First-principles data

When Ba1 Cu1 Zn3 (I4mm) (on the lattice of BaPtZn3) is calculated with DFT-HSE06, the density of states N(E) averaged over approximately E_F ± 0.2 eV is 0.592 states/eV per atom. We ran PBEsol+D3 on Ag2AlIn (R3m) and found that its density of states N(E) averaged over approximately E_F ± 0.2 eV is 0.305 states/eV per atom and its mean Fermi velocity ⟨v_F⟩ is 11.76 10⁵ m/s. When Hf2 N2 Sc1 (Immm) is calculated with optB86b-vdW, the density of states N(E) averaged over approximately E_F ± 0.2 eV is 0.492 states/eV per atom. We ran DFT-PBEsol on BePb4S5 (Immm) and found that its density of states N(E) averaged over approximately E_F ± 0.2 eV is 0.078 states/eV per atom. When Cd1 Pt4 (R-3m) is calculated with DFT-PBEsol, the density of states N(E) averaged over approximately E_F ± 0.2 eV is 1.218 states/eV per atom, the G_Hill is 61.69 GPa, the Hill-averaged Young's modulus is 170.2 GPa, the elastic constant C11 is 331.8 GPa, the elastic constant C12 is 180.1 GPa and the elastic constant C13 is 187.3 GPa. When ScYPt2 (Amm2) is calculated with DFT-PBEsol, the density of states N(E) averaged over approximately E_F ± 0.2 eV is 0.709 states/eV per atom, the mean Fermi velocity ⟨v_F⟩ is 4.146 10⁵ m/s, the G_Hill is 35.85 GPa, the Hill-averaged Young's modulus is 97.76 GPa, the Drude plasma energy ħω_p averaged over directions is 4.550 eV and the ⟨ρλ⟩ (orientational average) is 12.11 10⁻¹⁶ Ω m². We ran r2SCAN+rVV10 on NiTe (nickel(II) telluride) (R-3m) and found that its density of states N(E) averaged over approximately E_F ± 0.2 eV is 0.514 states/eV per atom and its mean Fermi velocity ⟨v_F⟩ is 6.355 10⁵ m/s. We ran DFT-PBEsol on HfTi2Fe (Immm) and found that its density of states N(E) averaged over approximately E_F ± 0.2 eV is 1.038 states/eV per atom, its mean Fermi velocity ⟨v_F⟩ is 2.416 10⁵ m/s, its G_Hill is 66.37 GPa, its Hill-averaged Young's modulus is 172.3 GPa, its VRH Poisson's ratio is 0.298 and its polycrystalline longitudinal sound velocity is 5.130 km s⁻¹. When Ag1 Ge2 Ni1 Y1 (I-4m2) is calculated with DFT-PBEsol, the density of states N(E) averaged over approximately E_F ± 0.2 eV is 0.408 states/eV per atom, the G_Hill is 47.37 GPa, the Hill-averaged Young's modulus is 125.0 GPa, the elastic constant C11 is 164.0 GPa, the elastic constant C12 is 74.87 GPa and the elastic constant C13 is 95.24 GPa. We ran r2SCAN+rVV10+SOC on Se2 Te2 Ti1 Zr1 (P3m1) and found that its density of states N(E) averaged over approximately E_F ± 0.2 eV is 0.301 states/eV per atom. We ran r2SCAN+rVV10 on Co1 Pt8 (I4/mmm) (+0.75% biaxial strain in the (001) plane) and found that its density of states N(E) averaged over approximately E_F ± 0.2 eV is 1.030 states/eV per atom, its spin polarization near E_F is -17.78 %, its max. atomic spin moment m_s is 2.339 Bohr magnetons, its E(ε) − E(0) is 1.399 meV per atom and its mean in-plane stress σ_∥ (positive = tensile) is 1.992 GPa. We ran DFT-r2SCAN on La1 Mg2 Zn2 (I4/mmm) (-2% biaxial strain in the (110) plane) and found that its density of states N(E) averaged over approximately E_F ± 0.2 eV is 0.797 states/eV per atom, its E(ε) − E(0) is 5.886 meV per atom and its mean in-plane stress σ_∥ (positive = tensile) is -2.104 GPa. When Hf4 Pt1 Zn1 (Cmmm) is calculated with TM, the density of states N(E) averaged over approximately E_F ± 0.2 eV is 0.632 states/eV per atom. We ran WC on FePdCu2 (P4mm) (-1% uniaxial strain along [100]) and found that its density of states N(E) averaged over approximately E_F ± 0.2 eV is 0.594 states/eV per atom, its mean Fermi velocity ⟨v_F⟩ is 4.324 10⁵ m/s, its spin polarization near E_F is -44.43 % and its max. atomic spin moment m_s is 2.825 Bohr magnetons. When CoGe2 (cobalt digermanide) (Pnnm) is calculated with LAK, the density of states N(E) averaged over approximately E_F ± 0.2 eV is 0.376 states/eV per atom. When SnPtS2Se2 (P-3m1) (-1% biaxial strain in the (0001) plane) is calculated with rev-vdW-DF2, the density of states N(E) averaged over approximately E_F ± 0.2 eV is 0.134 states/eV per atom, the E(ε) − E(0) is 1.822 meV per atom and the mean in-plane stress σ_∥ (positive = tensile) is -1.325 GPa. We ran WC on P2 Sc1 Ti2 Zr1 (I4mm) and found that its density of states N(E) averaged over approximately E_F ± 0.2 eV is 0.757 states/eV per atom. When Al2 Co1 (P-62m) is calculated with DFT-PBEsol, the density of states N(E) averaged over approximately E_F ± 0.2 eV is 0.379 states/eV per atom, the G_Hill is 75.94 GPa, the Hill-averaged Young's modulus is 194.8 GPa, the elastic constant C11 is 275.2 GPa, the elastic constant C12 is 117.9 GPa and the elastic constant C13 is 87.79 GPa. We ran BLYP on Mg1 Pd1 Sr1 (P-6m2) (on the lattice of SrPdIn) and found that its density of states N(E) averaged over approximately E_F ± 0.2 eV is 0.456 states/eV per atom and its mean Fermi velocity ⟨v_F⟩ is 6.178 10⁵ m/s. When Ge1 Hf2 (I4/mcm) (+1% uniaxial strain along [110], other dimensions held) is calculated with DFT (LDA), the density of states N(E) averaged over approximately E_F ± 0.2 eV is 0.394 states/eV per atom, the E(ε) − E(0) is 1.471 meV per atom and the tension-positive uniaxial stress is 2.595 GPa. When Ge1 La1 Mn2 Si1 (I4mm) is calculated with DFT (LDA), the density of states N(E) averaged over approximately E_F ± 0.2 eV is 0.644 states/eV per atom, the spin polarization near E_F is -3.35 % and the max. atomic spin moment m_s is 1.673 Bohr magnetons. We ran DFT-HSE06 on hexagonal Pd2Ge (P-62m) (-3% biaxial strain in the (0001) plane) and found that its density of states N(E) averaged over approximately E_F ± 0.2 eV is 0.171 states/eV per atom, its E(ε) − E(0) is 14.40 meV per atom and its mean in-plane stress σ_∥ (positive = tensile) is -5.014 GPa. When Pd1 V5 (Cmmm) is calculated with SOGGA11, the density of states N(E) averaged over approximately E_F ± 0.2 eV is 1.087 states/eV per atom. When Hf2 S3 Te1 (P3m1) is calculated with HSE06+D3(BJ), the density of states N(E) averaged over approximately E_F ± 0.2 eV is 0.162 states/eV per atom, the G_Hill is 29.70 GPa, the Hill-averaged Young's modulus is 71.84 GPa, the elastic constant C11 is 126.8 GPa, the elastic constant C12 is 21.44 GPa and the elastic constant C13 is 12.21 GPa. We ran PBEsol+SOC on Fe2 Ga3 (P-3m1) and found that its density of states N(E) averaged over approximately E_F ± 0.2 eV is 0.578 states/eV per atom, its max. atomic spin moment m_s is 2.031 Bohr magnetons and its largest magnitude of the atomic orbital moment μ_L is 0.068 Bohr magnetons. When Ag5 Au1 (Pmmm) is calculated with AM05, the density of states N(E) averaged over approximately E_F ± 0.2 eV is 0.257 states/eV per atom. We ran DFT-r2SCAN on F5 Hg1 K2 (P4/mmm) and found that its density of states N(E) averaged over approximately E_F ± 0.2 eV is 0.618 states/eV per atom. We ran r2SCAN+rVV10 on Ru2O2IBr3 (P1) and found that its density of states N(E) averaged over approximately E_F ± 0.2 eV is 0.328 states/eV per atom. When Ir1 Nb1 Ta1 Ti1 (F-43m) (-0.5% biaxial strain in the (001) plane) is calculated with WC, the density of states N(E) averaged over approximately E_F ± 0.2 eV is 0.739 states/eV per atom, the mean Fermi velocity ⟨v_F⟩ is 3.692 10⁵ m/s, the E(ε) − E(0) is 0.924 meV per atom and the mean in-plane stress σ_∥ (positive = tensile) is -1.951 GPa. When Ag3 Bi1 Te4 (I4/mmm) is calculated with DFT-PBEsol, the density of states N(E) averaged over approximately E_F ± 0.2 eV is 0.532 states/eV per atom, the G_Hill is 20.15 GPa, the Hill-averaged Young's modulus is 54.79 GPa, the elastic constant C11 is 112.1 GPa, the elastic constant C12 is 44.07 GPa and the elastic constant C13 is 34.53 GPa. When C2 Ge3 Sn1 (P3m1) (at 5 GPa) is calculated with DFT (LDA), the density of states N(E) averaged over approximately E_F ± 0.2 eV is 0.181 states/eV per atom. When Ir1 Ru3 Sc2 (R-3m) is calculated with DFT-HSE06, the density of states N(E) averaged over approximately E_F ± 0.2 eV is 0.558 states/eV per atom, the G_Hill is 64.60 GPa, the Hill-averaged Young's modulus is 176.4 GPa, the elastic constant C11 is 318.1 GPa, the elastic constant C12 is 183.6 GPa and the elastic constant C13 is 168.8 GPa.